Calculated properties

DD-PBE0 run on O-vacancy defect in amorphous InGaZnO4, E_F − E_CBM = 0, Δμ = 0 with respect to ½O2 (remark: a learned potential made the glass; not checked against measurements) finished: standard deviation of the formation energy over sites, charge state +2 = 0.60 eV
DD-PBE0 run on interstitial O in a non-crystalline In-Ga-Zn mixed oxide (In:Ga:Zn = 2:3:1 by moles of metal), E_F − E_CBM = 0, Δμ = 0 with respect to ½O2 (remark: a learned potential made the glass; not checked against measurements, and a related check on crystals missed) finished: standard deviation of the formation energy over sites, charge state 0 = 0.23 eV, standard deviation of the formation energy over sites, charge state -2 = 0.36 eV
HSE06 (relaxed in HSE06) run on O-site Cl dopant in amorphous InGaZnO (In/Ga/Zn = 3/2/1), E_F at the CBM, chemical potentials referenced to ½Cl2 and ½O2 (remark: a learned potential made the glass; not checked against measurements) finished: standard deviation of the formation energy over sites, charge state +1 = 0.63 eV
HSE06 run on Cl_O defect in amorphous Ga2O3, E_F at the CBM, chemical potentials referenced to ½Cl2 and ½O2 (remark: a learned potential made the glass; not checked against measurements) finished: standard deviation of the formation energy over sites, charge state +1 = 0.51 eV, standard deviation of the formation energy over sites, charge state -1 = 0.62 eV
HSE06 run on O-site F dopant in amorphous InGaZnO (In/Ga/Zn = 2/1/1), E_F at the CBM, chemical potentials referenced to ½F2 and ½O2 (remark: a learned potential made the glass; not checked against measurements; the sites that gave a value needn't be typical; some sites trap no further electrons; some of its traps are shallow in r2SCAN, and may ionise in a larger cell) finished: standard deviation of the formation energy over sites, charge state -1 = 0.94 eV
HSE06 (relaxed in HSE06) run on F on O's site in amorphous In-Ga-Zn oxide (In:Ga:Zn = 2:1:2), Fermi level at the conduction band minimum, against ½F2 and ½O2 (remark: a learned potential made the glass; not checked against measurements; some sites trap no further electrons) finished: standard deviation of the formation energy over sites, charge state +1 = 0.32 eV
HSE06 run on F dopant at the O site of amorphous In-Ga-O with cation ratio In:Ga = 1:2, E_F at the CBM, chemical potentials referenced to ½F2 and ½O2 (remark: a learned potential made the glass; not checked against measurements; some sites trap no further electrons) finished: standard deviation of the formation energy over sites, charge state +1 = 0.35 eV
HSE06 run on Cl dopant at the O site of amorphous In-Ga-O with cation ratio In:Ga = 2:1, E_F at the CBM, chemical potentials referenced to ½Cl2 and ½O2 (remark: a learned potential made the glass; not checked against measurements; some sites trap no further electrons; some of its traps are shallow in r2SCAN, and may ionise in a larger cell) finished: standard deviation of the formation energy over sites, charge state -1 = 0.63 eV
HSE06 (relaxed in HSE06) run on N_O defect in amorphous In2O3, E_F at the CBM, chemical potentials referenced to ½N2 and ½O2 (remark: a learned potential made the glass; not checked against measurements, and a related check on crystals missed) finished: standard deviation of the formation energy over sites, charge state +1 = 0.45 eV, standard deviation of the formation energy over sites, charge state 0 = 0.27 eV, standard deviation of the formation energy over sites, charge state -1 = 0.25 eV
HISS run on an O vacancy in amorphous In-Ga-Zn oxide (In:Ga:Zn = 5:1:3), Fermi level at the conduction band minimum, against ½O2 (remark: a learned potential made the glass; not checked against measurements; some of its traps are shallow in r2SCAN, and may ionise in a larger cell) finished: standard deviation of the formation energy over sites, charge state 0 = 0.38 eV
DD-PBE0 run on interstitial Cl in amorphous In-Zn oxide (In:Zn = 1:1), Fermi level at the conduction band minimum, against ½Cl2 (remark: a learned potential made the glass; not checked against measurements) finished: standard deviation of the formation energy over sites, charge state -1 = 0.34 eV
HSE06 run on O-site N dopant in amorphous InGaZnO (In/Ga/Zn = 3/1/1), E_F at the CBM, chemical potentials referenced to ½N2 and ½O2 (remark: a learned potential made the glass; not checked against measurements, and a related check on crystals missed) finished: standard deviation of the formation energy over sites, charge state +1 = 0.49 eV, standard deviation of the formation energy over sites, charge state -1 = 0.23 eV
HSE06 (relaxed in HSE06) run on interstitial H in a non-crystalline In-Ga-Zn mixed oxide (In:Ga:Zn = 4:2:3 by moles of metal), E_F − E_CBM = 0, Δμ = 0 with respect to ½H2 (remark: a learned potential made the glass; not checked against measurements) finished: standard deviation of the formation energy over sites, charge state +1 = 0.17 eV, standard deviation of the formation energy over sites in charge state -1 (only hydride configurations counted for charge -1) = 0.44 eV
DD-PBE0 run on oxygen vacancy in 1:4:1 amorphous In-Ga-Zn oxide (In:Ga:Zn cation ratio), E_F − E_CBM = 0, Δμ = 0 with respect to ½O2 (remark: a learned potential made the glass; not checked against measurements; some of its traps are shallow in r2SCAN, and may ionise in a larger cell) finished: standard deviation of the formation energy over sites, charge state 0 = 0.38 eV
HSE06 (relaxed in HSE06) run on interstitial H in amorphous In-Zn oxide (In:Zn = 1:2), Fermi level at the conduction band minimum, against ½H2 (remark: a learned potential made the glass; not checked against measurements; some of its traps are shallow in r2SCAN, and may ionise in a larger cell) finished: standard deviation of the formation energy over sites, charge state -1 = 0.44 eV, standard deviation of the formation energy over sites in charge state -1 (only hydride configurations counted for charge -1) = 0.38 eV
DD-PBE0 run on H at an interstitial site in amorphous In-Ga oxide (In:Ga = 1:5 at. ratio), E_F − E_CBM = 0, Δμ = 0 with respect to ½H2 (remark: a learned potential made the glass; not checked against measurements; some of its traps are shallow in r2SCAN, and may ionise in a larger cell) finished: standard deviation of the formation energy over sites, charge state -1 = 0.35 eV
HISS run on O-site Cl dopant in amorphous InGaZnO (In/Ga/Zn = 1/1/4), E_F at the CBM, chemical potentials referenced to ½Cl2 and ½O2 (remark: a learned potential made the glass; not checked against measurements) finished: standard deviation of the formation energy over sites, charge state +1 = 0.72 eV
r2SCAN run on H at an interstitial site in amorphous In-Zn oxide (In:Zn = 2:1 at. ratio), E_F − E_CBM = 0, Δμ = 0 with respect to ½H2 (remark: a learned potential made the glass; not checked against measurements) finished: standard deviation of the formation energy over sites, charge state +1 = 0.20 eV
DD-PBE0 run on F on O's site in amorphous In-Ga-Zn oxide (In:Ga:Zn = 5:1:6), Fermi level at the conduction band minimum, against ½F2 and ½O2 (remark: a learned potential made the glass; not checked against measurements; some sites trap no further electrons) finished: standard deviation of the formation energy over sites, charge state +1 = 0.28 eV
HSE06 (relaxed in HSE06) run on interstitial H in amorphous In-Ga-Zn oxide (In:Ga:Zn = 2:2:1), Fermi level at the conduction band minimum, against ½H2 (remark: a learned potential made the glass; not checked against measurements; some of its traps are shallow in r2SCAN, and may ionise in a larger cell) finished: standard deviation of the formation energy over sites, charge state -1 = 0.47 eV
HISS run on F dopant at the O site of amorphous In-Ga-O with cation ratio In:Ga = 1:1, E_F at the CBM, chemical potentials referenced to ½F2 and ½O2 (remark: a learned potential made the glass; not checked against measurements; some sites trap no further electrons; some of its traps are shallow in r2SCAN, and may ionise in a larger cell) finished: standard deviation of the formation energy over sites, charge state -1 = 0.65 eV
DD-PBE0 run on V_O in amorphous In-Zn-O (In:Zn = 1:3 at. ratio), E_F − E_CBM = 0, Δμ = 0 with respect to ½O2 (remark: a learned potential made the glass; not checked against measurements) finished: standard deviation of the formation energy over sites, charge state +2 = 0.63 eV
HISS run on O-site F dopant in amorphous InGaZnO (In/Ga/Zn = 10/1/1), E_F at the CBM, chemical potentials referenced to ½F2 and ½O2 (remark: a learned potential made the glass; not checked against measurements; some sites trap no further electrons) finished: standard deviation of the formation energy over sites, charge state +1 = 0.30 eV
HSE06 (relaxed in HSE06) run on O-site F dopant in amorphous InGaZnO (In/Ga/Zn = 2/1/3), E_F at the CBM, chemical potentials referenced to ½F2 and ½O2 (remark: a learned potential made the glass; not checked against measurements; some of its traps are shallow in r2SCAN, and may ionise in a larger cell) finished: standard deviation of the formation energy over sites, charge state -1 = 0.42 eV